antifluorite Rb2Se (Fm-3m), (110) surface plane, 17.2 Å film / r2SCAN+D3(BJ)-ATM / γ_surf 0.29 J/m2
CdHgZn2S4 (P3m1) / PET-OMAD-S (machine-learned potential) / elastic stiffness coefficient c44 20.15 GPa / VRH Poisson's ratio 0.345 / speed of sound (longitudinal, polycrystalline) 4.209 km s⁻¹ / aggregate shear-wave velocity VS 2.050 km s⁻¹ / θD from elastic constants 244.7 K
Co2Ta5NbS12 (P321) / PET-OMat-S (machine-learned potential) / polycrystalline shear modulus in the Voigt-Reuss-Hill approximation 64.56 GPa / Hill-averaged Young's modulus 152.5 GPa / Γ-point frequency of the computational cell's topmost phonon branch 384.2 cm-1 / enthalpy of mixing ΔH_mix from the P6322 end members CoTa3S6 and CoNb3S6 -1.370 meV atom⁻¹
Ga2NP (R3m), oxygen at the nitrogen position, 1 in 7 / rSCAN / D(E) averaged from about 0.4 eV below to about 0.4 eV above EF 0.096 states/eV per atom
HfZrSi2O8 (I-4m2), neutral silicon-site vacancy (site 2 of 2), 36-atom cell / DFT (PBE) / total spin magnetic moment of the cell 4 μ_B / largest local magnetic moment (spin contribution) 0.760 μ_B
TlSe (P63/mmc), (10-10) surface plane, 4.5 Å film / PBE+D3(BJ) (remark: doubtful: it includes the strain energy of another functional's geometry) / γ_surf 0.27 J/m2
FeNiTi2O6 (R3) / DFT (PBEsol) / net spin moment 0.60 μB per atom
NaMnO2 (P-1), neutral Mn vacancy, 32-atom cell / HSEsol / calculated maximum bandgap in the neighbourhood of the Fermi energy 1.142 eV / calculated gap between the highest occupied and lowest unoccupied levels 0.398 eV / total spin magnetic moment of the cell 5 μ_B / largest local magnetic moment (spin contribution) 3.715 μ_B
HfMoCN (P3m1), Ti substituting for Hf, 1 in 9 / DFT (r2SCAN) / a 2.981 Å / lattice constant c 5.741 Å / average bond length at the dopant site (6 nearest neighbors) 2.280 Å / ΔV_atom/V_atom -0.992 %
Pd2AuSn2 (P3m1), aluminum at the tin position (6-fold site), 1 in 12 / DFT (PBE) (remark: doubtful: it includes the strain energy of another functional's geometry) / energy of substitution -0.71 eV
TiVO4 (Cmmm), (010) surface plane, 13.2 Å film / DFT (r2SCAN) / D(E) averaged from about 0.2 eV below to about 0.2 eV above EF 0.305 states/eV per atom / spin polarisation in the vicinity of the Fermi level 100 % / largest local magnetic moment (spin contribution) 1.152 μ_B
Ag3In2Sn (P4/mmm) / WC / D(E) averaged from about 0.4 eV below to about 0.4 eV above EF 0.345 states/eV per atom